Mg$_2$TiHfO$_6$ (space group R3) by DFT-PBEsol (remark: doubtful) => conduction-band effective mass 3.61 m0
Zn₃SSeTe (space group Imm2, orthorhombic) by DFT (LDA) => conduction-band effective mass 0.11 m0
LiCuS (space group P6$_3$/mmc), biaxial ε$_∥$ = +2%, (0001) plane by PBE+D3 => conduction-band effective mass 0.17 m0
GaAl2N3 (space group C222), +3% biaxial strain in the (100) plane by GLLB-SC => conduction-band effective mass 0.27 m0
ScIn$_2$GaN$_4$ (space group P3m1), biaxial ε$_∥$ = -2.4%, (0001) plane by DFT-PBE => conduction-band effective mass 0.15 m0
Bi$_5$Sb$_3$Se$_{12}$ (space group Pm), sheared by +1.8% between the [100] and [010] axes by r2SCAN+D3(BJ) => conduction-band effective mass 0.36 m0
RbLiH$_2$ (space group P4/mmm) by PBE+SOC => conduction-band effective mass 0.56 m0
Ba3Bi2O6 (space group I4/mmm) by DFT-PBE => conduction-band effective mass 0.61 m0
Zn2SSe (space group P3m1), +1% biaxial strain in the (0001) plane by AM05 => conduction-band effective mass 0.14 m0
Mg$_3$Zn$_2$CdSe$_6$ (space group P31m) by DFT-PBE => conduction-band effective mass 0.13 m0
NaScHfTiO$_6$ (space group F$\bar{4}$3m) by DFT-r2SCAN => conduction-band effective mass 0.76 m0
CrMoO$_6$ (space group P2$_1$/m) by rVV10 => conduction-band effective mass 1.72 m0
alpha-quartz SiO2 (space group P3121), +1.2% biaxial strain in the (0001) plane by DFT-PBEsol => conduction-band effective mass 0.50 m0; vs observed: SiO2 (amorphous): electron mass 0.5 m_e (film, tunnelling effective mass, thermally grown thin oxide, Fowler-Nordheim tunnelling)
CdZnF$_4$, two-dimensional structure by DFT-PBEsol => conduction-band effective mass 0.56 m0
Sc$_2$TaNbO$_8$ (space group P2), ε_[100] = +2.4%, uniaxial by DFT (LDA) (remark: doubtful) => conduction-band effective mass 2.29 m0
Pb$_2$HfTiO$_6$ (space group Fm$\bar{3}$m) by DFT-r2SCAN => conduction-band effective mass 0.84 m0
W3MoO12 (space group P4mm) by DFT-PBEsol (remark: doubtful) => conduction-band effective mass 0.23 m0
Cd$_6$Se$_5$Te (space group Cm) by DFT-PBEsol => conduction-band effective mass 0.05 m0
GaIn$_4$P$_5$ (space group Imm2), external pressure of 0.5 GPa by revTPSS => conduction-band effective mass 0.07 m0
copper tungsten sulfide, two-dimensional structure, uniaxial strain of +4% in the sheet plane, transverse to the shortest primitive vector by PW91+U (remark: doubtful) => conduction-band effective mass 1.23 m0
magnesium telluride (space group P6$_3$mc), external pressure of 3 GPa by DFT-PBE => conduction-band effective mass 0.18 m0
WMoSSe$_3$ (space group P3m1), biaxial ε$_∥$ = +3%, (0001) plane by GFN1-xTB (tight binding) => conduction-band effective mass 0.88 m0
Al3Ga5N8 (space group Pmm2) by optB88-vdW => conduction-band effective mass 0.22 m0
Pb$_2$ZrHfO$_6$ (space group P4mm) by DFT-PBE => conduction-band effective mass 0.33 m0
YScAl2N4 (space group Pmm2) by PW91 => conduction-band effective mass 0.37 m0
SiC (space group P-6m2), +3.6% biaxial strain in the (0001) plane, other dimensions held by r2SCAN+rVV10 => conduction-band effective mass 0.39 m0; vs observed: unstrained SiC (α, wurtzite, P63mc): electron mass 0.6 m_e
GeSn$_5$N$_8$ (space group Pm) by DFT-PBEsol (remark: doubtful: the gap is so narrow that the bands may be inverted) => conduction-band effective mass 0.11 m0
GaInBN$_3$ (space group P3m1) by DFT (LDA) => conduction-band effective mass 0.21 m0
Sc$_5$InN$_6$ (space group P2/m) by WC => conduction-band effective mass 0.26 m0
Ge$_5$SiN$_8$ (space group R$\bar{3}$m), ε_[1$\bar{1}$00] = -3.6%, uniaxial by DFT-r2SCAN => conduction-band effective mass 0.36 m0
In$_2$GeSiO$_7$ (space group Cm), +3% (001) biaxial strain, out-of-plane dimension fixed by DFT-PBE => conduction-band effective mass 0.26 m0
Ga$_4$TeSe$_2$S (space group P3m1), P3m1 chemical order, 12% hetero-pairs by PBE+D4 => conduction-band effective mass 0.12 m0